Computed values

| formula | symmetry | system | method | result |
|---|---|---|---|---|
| Ga₆PAs₂Sb₃ | No. 8 | - | hybrid DFT (HSE06) | theoretical width of the largest electronic gap close to E_F 0.663 eV; theoretical electronic gap between occupied and empty levels 0.663 eV |
| Y₂Au₃Zn₄Al | No. 115 | Ni_{Zn} (site 3 of 3), on 1 of 16 sublattice sites | DFT (r2SCAN) | energy of substitution 0.11 eV |